Calculations on LuTiGe [P4/nmm] with DFT-r2SCAN yield a density of 8.19 g/cm³, an energy above competing phases of -53 meV/atom, a cohesive energy of 5.07 eV/atom and a states at Fermi level of 0.40 per eV per atom.
Calculations on the (102) surface plane of tetragonal SrRhBi2 [P4/nmm] with r²SCAN+rVV10 yield a work function of 3.89 eV.
Calculations on Al2GeS [Pna21] with DFT-HSE06 yield a calculated least direct gap of 2.22 eV, a calculated band gap with spin-orbit coupling of 2.17 eV, a density of 3.00 g/cm³ and an energy above competing phases of 50 meV/atom.
Calculations on monoclinic SrSiN2 [P21/c] with an optimally tuned hybrid (PBE-based, with a spin-orbit correction) yield a calculated excess of the least direct gap over the band gap, by the optimally tuned hybrid of 0.15 eV.